First-principles data

Calculations on an As dangling bond (backed by one As, one Ga and one In) with added Cl near the interface of Al2O3 on As-terminated In0.5Ga0.5As(001) (1.3 Å into the In0.5Ga0.5As from interface 2, the lower As-terminated (001) face of In0.5Ga0.5As against Al2O3) with HISS (remark: one site in one model; the site was built around H, so may be tight; a lower structure may be missing; the passivant also bonds to other atoms; a nearby site is lower; a lower state of another sort isn't counted; not checked against measurements) yield a passivation reaction energy (negative if exothermic) exchanging atoms with Cl2 molecules (Fermi level at mid-gap of In0.5Ga0.5As) of -1.14 eV and a passivation reaction energy (negative if exothermic) from HCl, releasing 1/2 H2 (Fermi level at mid-gap of In0.5Ga0.5As) of -0.12 eV.